DFT results

When an O atom (bonded to 3 Ga and 1 Zn; to 2 Ga without the defect; 3.39 Å from the defect) at an O vacancy holding one H (charge -1; as H on metal; the missing O was bonded to 1 In and 2 Ga; nearest metals Ga at 1.7 Å, Ga at 1.8 Å, In at 2.5 Å, Ga at 3.4 Å and Zn at 3.4 Å) in a-InGaZnO4 obtained at a quenching rate of 270 K ps⁻¹ is calculated with r2SCAN (remark: such values missed their lab check; a learned potential made the glass; metals trap two of the electrons, and in HSE06 such forms are almost never as stable as charge +1; includes a lasting rearrangement of the glass; the sign means little, as η is near 1), the NQCC C_Q for ¹⁷O is -4.35 MHz and the electric field gradient asymmetry parameter is 0.95.